Calculated properties

A Ga atom (neighbours O at 1.80, 1.92 and 1.93 Å; H at 1.53 Å; nearest metal Ga at 2.89 Å; 1.53 Å from the defect) at an O vacancy holding two H (charge +2; as one H on metal and a hydroxyl; the missing O was bonded to 2 In and 1 Ga; nearest metals Ga at 1.9 Å, In at 2.3 Å, In at 2.4 Å, In at 3.4 Å and Ga at 3.5 Å) in amorphous In-Ga oxide (In:Ga = 1:2) was studied in r2SCAN (remark: such values missed their lab check; a learned potential made the glass; includes a lasting rearrangement of the glass), where its nuclear quadrupole coupling constant C_Q of ⁷¹Ga equals 34.8 MHz and its η_Q equals 0.88.
Within HSE06 on r2SCAN geometries, a Ga atom (bonded to 4 O at 1.82 to 1.90 Å) in amorphous multicomponent oxide with In, Ga and Zn cations in a mole ratio of 2:3:1 (quenched, defect-free, sample ID 5) (remark: such values missed their lab check; a learned potential made the glass) is found to have a nuclear quadrupole coupling constant C_Q of ⁷¹Ga of 16.1 MHz.
Within LAK on r2SCAN geometries, a Ga atom (with a share of the trapped electrons; neighbours O at 1.85, 1.88 and 2.09 Å; nearest metal Ga at 2.52 Å; 1.67 Å from the defect) at an O vacancy holding one H (charge -1; as H on metal; the missing O was bonded to 2 Ga and 1 Zn; nearest metals Ga at 1.2 Å, Ga at 1.7 Å, Zn at 2.7 Å, Ga at 3.5 Å and Zn at 3.6 Å) in amorphous Ga-Zn oxide (Ga:Zn = 1:1) (remark: such values missed their lab check; a learned potential made the glass; metals trap two of the electrons) is found to have a nuclear quadrupole coupling constant C_Q of ⁷¹Ga of 29.1 MHz and a η_Q of 0.63.
A Ga atom (bonded to 4 O; 3.01 Å from the defect) at an O vacancy (charge +2; the missing O was bonded to 3 Ga; nearest metals Ga at 1.5 Å, Ga at 2.0 Å, Ga at 2.8 Å, Ga at 3.0 Å and Ga at 3.4 Å) in a-Ga-Zn-O (cation ratio Ga:Zn = 5:1) was studied in LAK on r2SCAN geometries (remark: such values missed their lab check; a learned potential made the glass), where its nuclear quadrupole coupling constant C_Q of ⁷¹Ga equals -22.5 MHz.
Within HSE06 on r2SCAN geometries, a Ga atom (bonded to 4 O at 1.83 to 1.86 Å) (the 3rd highest in coupling of 3 such) in a-In-Ga-O (cation ratio In:Ga = 1:5) (quenched, defect-free, sample ID 3) (remark: such values missed their lab check; a learned potential made the glass) is found to have a nuclear quadrupole coupling constant C_Q of ⁷¹Ga of 8.3 MHz.
Within LAK on r2SCAN geometries, a Ga atom (neighbours O at 1.89, 1.94, 1.94 and 1.97 Å; H at 1.65 Å; nearest metal Ga at 2.79 Å; 1.65 Å from the defect) at interstitial H (charge -1; as H on metal; nearest metals Ga at 1.7 Å, Ga at 1.8 Å, Ga at 2.6 Å, Ga at 2.9 Å and Ga at 3.2 Å) in amorphous-phase Ga₂O₃ (remark: such values missed their lab check; a learned potential made the glass; usually not the lowest form at this charge) is found to have a nuclear quadrupole coupling constant C_Q of ⁷¹Ga of 15.9 MHz and a η_Q of 0.83.
A Ga atom (bonded to 4 O; 3.17 Å from the defect) at interstitial H (charge -1; as H on metal; nearest metals In at 1.8 Å, In at 1.9 Å, Zn at 3.0 Å, In at 3.2 Å and Ga at 3.2 Å) in amorphous multicomponent oxide with In, Ga and Zn cations in a mole ratio of 3:2:1 was studied in LAK on r2SCAN geometries (remark: such values missed their lab check; a learned potential made the glass; usually not the lowest form at this charge; includes a lasting rearrangement of the glass), where its nuclear quadrupole coupling constant C_Q of ⁷¹Ga equals -16.3 MHz.
A Ga atom (bonded to 4 O; 2.13 Å from the defect) at an O vacancy holding one H (charge +1; as H on metal; the missing O was bonded to 2 Ga and 1 Zn; nearest metals Ga at 1.6 Å, Zn at 1.9 Å, Ga at 2.1 Å, Zn at 3.4 Å and Zn at 3.7 Å) in a-Ga-Zn-O (cation ratio Ga:Zn = 2:1) was studied in LAK on r2SCAN geometries (remark: such values missed their lab check; a learned potential made the glass), where its nuclear quadrupole coupling constant C_Q of ⁷¹Ga equals 20.9 MHz.
A Ga atom (bonded to 4 O; 2.21 Å from the defect) at an O vacancy (charge 0; the missing O was bonded to 3 Ga; nearest metals Ga at 2.2 Å, Ga at 2.3 Å, Ga at 2.3 Å, Zn at 2.8 Å and Ga at 3.1 Å) in amorphous multicomponent oxide with In, Ga and Zn cations in a mole ratio of 1:4:1 was studied in r2SCAN (remark: such values missed their lab check; a learned potential made the glass; includes a lasting rearrangement of the glass), where its nuclear quadrupole coupling constant C_Q of ⁷¹Ga equals 24.9 MHz and its η_Q equals 0.50.
A Ga atom (bonded to 4 O; 3.87 Å from the defect) at interstitial H (charge -1; as H on metal; nearest metals Zn at 1.6 Å, Zn at 1.8 Å, Zn at 3.0 Å, Zn at 3.6 Å and Ga at 3.7 Å) in amorphous multicomponent oxide with In, Ga and Zn cations in a mole ratio of 3:1:2 was studied in LAK on r2SCAN geometries (remark: such values missed their lab check; a learned potential made the glass; usually not the lowest form at this charge; includes a lasting rearrangement of the glass), where its nuclear quadrupole coupling constant C_Q of ⁷¹Ga equals 19.1 MHz.
Within r2SCAN, a Ga atom (bonded to 4 O; 3.51 Å from the defect) at an O vacancy with one H 3.7 Å away (charge -1; as H on metal; the missing O was bonded to 1 In and 2 Ga; the metals nearest to the vacant site are In at 1.5 Å, In at 2.0 Å, In at 2.4 Å, In at 3.3 Å and Ga at 3.3 Å) in a-In-Ga-O (cation ratio In:Ga = 1:1) (remark: such values missed their lab check; a learned potential made the glass; it may ionize in a larger cell; metals trap two of the electrons, and in HSE06 such forms are almost never as stable as charge +1) is found to have a nuclear quadrupole coupling constant C_Q of ⁷¹Ga of 15.8 MHz and a η_Q of 0.28.
Within HSE06 on r2SCAN geometries, a Ga atom (bonded to 4 O; 3.43 Å from the defect) at an O vacancy with one H 2.7 Å away (charge -1; as H on metal; the missing O was bonded to 1 Ga and 2 Zn; the metals nearest to the vacant site are Ga at 1.4 Å, Zn at 1.8 Å, Ga at 2.9 Å, Zn at 3.4 Å and Ga at 3.7 Å) in a-InGaZnO₄ (low density, 5.53 g/cc) (remark: such values missed their lab check; a learned potential made the glass; metals trap two of the electrons, and in HSE06 such forms are almost never as stable as charge +1) is found to have a nuclear quadrupole coupling constant C_Q of ⁷¹Ga of -17.2 MHz.
A Ga atom (bonded to 4 O; 3.43 Å from the defect) at an O vacancy (charge 0; the missing O was bonded to 1 Ga and 3 Zn; nearest metals Zn at 1.5 Å, Ga at 2.2 Å, Zn at 2.4 Å, Zn at 2.6 Å and Ga at 3.1 Å) in amorphous multicomponent oxide with In, Ga and Zn cations in a mole ratio of 1:3:6 was studied in r2SCAN (remark: such values missed their lab check; a learned potential made the glass; it may ionize in a larger cell), where its nuclear quadrupole coupling constant C_Q of ⁷¹Ga equals -14.0 MHz and its η_Q equals 0.46.